First-principles data

IGZO (InGaZnO4) (P2/m), substitutional Os impurity at the Ga site, Ga and Zn ordered in rows, charge +2, spin 1/2, about Cs symmetry, nucleus: In with 6 O at 2.15 to 2.28 Å, 3.72 Å from the atom with the most spin by PBEsol on HSE06 geometries (remark: the isotropic part lacks core polarization) → isotropic hyperfine coupling constant a_iso for ¹¹⁵In 21.9 MHz, anisotropic ¹¹⁵In hyperfine interaction constant b (A∥ = a + 2b) -0.31 MHz
bixbyite indium oxide, substitutional Fe impurity at the In site, charge 0, spin 5/2, on the In site with 6 O at a mean 2.19 Å, about C2 symmetry, nucleus: In with 6 O at 2.13 to 2.24 Å, 3.82 Å from the atom with the most spin, mean of 2 alike by HSE06 (remark: the isotropic part lacks core polarization) → isotropic hyperfine coupling constant a_iso for ¹¹⁵In 1.86 MHz, anisotropic ¹¹⁵In hyperfine interaction constant b (A∥ = a + 2b) 0.66 MHz
ZB indium phosphide, In self-interstitial, charge +2, spin 1/2, about Td symmetry, nucleus: In with 4 P at 2.62 Å and 6 In at 3.14 Å, part of the defect and with the most spin by PBEsol on HSE06 geometries (remark: the isotropic part lacks core polarization) → isotropic hyperfine coupling constant a_iso for ¹¹⁵In 5848 MHz, anisotropic ¹¹⁵In hyperfine interaction constant b (A∥ = a + 2b) 0.00 MHz
monoclinic hafnium oxide, substitutional In impurity at the Hf site, charge +1, spin 1, about C1 symmetry, nucleus: In with 7 O at 2.08 to 2.50 Å, part of the defect, 2.21 Å from the atom with the most spin by HSE06 (remark: a lower, rearranged state exists; the isotropic part lacks core polarization) → isotropic hyperfine coupling constant a_iso for ¹¹⁵In -105 MHz, anisotropic ¹¹⁵In hyperfine interaction constant b (A∥ = a + 2b) 1.61 MHz